First-principles data

N-adsorbed Ni(100) (θ = 16.7 N/nm², initially adsorbate-free surface), A = 0.96 nm² per surface cell by r²SCAN+rVV10 (remark: a rebuilt layer, which a real surface needn't reach; from a provisional projection; its electronic state is in doubt) => mean N-Ni ICOHP (added N bonded to 5 Ni) -3.49 eV, mean N-Ni bond order ICOBI (added N bonded to 5 Ni) 0.44